Compound & System & Functional & Remark & Result \\
\hline
0.25 ML O(hcp)/Ru(0001)-(2×2) & surface Ru atom (bonded to O and 9 Ru, and to C of the adsorbate; 1.1 Å below the adsorbate-free surface's top heavy atom) beside intact adsorbed hexafluoroacetylacetone (enol), adsorbed at an areal density of 0.99/nm² & r²SCAN ΔSCF on r²SCAN+rVV10 geometries & its lab check passed, but had no case like this & Ru 3d5/2 binding energy (referenced to the Fermi level, calibrated to one measured line) 280.04 eV; Ru 3d5/2 BE shift from the substrate signal 0.05 eV; initial-state term of ΔE_B(Ru 3d5/2) relative to the substrate line 0.00 eV; Ru 3d5/2 final-state shift vs. the substrate line 0.05 eV \\
bare, unpassivated (110) RuAl & surface Ru atom (bonded to 6 Al and 4 Ru, and to Cl of the adsorbate; 0.1 Å above the adsorbate-free surface's top heavy atom; one of 2 alike) beside reacted AlMeCl2 (split into CH3AlCl (on Ru) and Cl (on Al and Ru)), adsorbed at an areal density of 1.00/nm² & r²SCAN ΔSCF on r²SCAN+rVV10 geometries & its lab check passed, but had no case like this; its calibration, in a metal, may not carry over; other products may be lower & Ru 3d5/2 binding energy (referenced to the Fermi level, calibrated to one measured line) 278.62 eV \\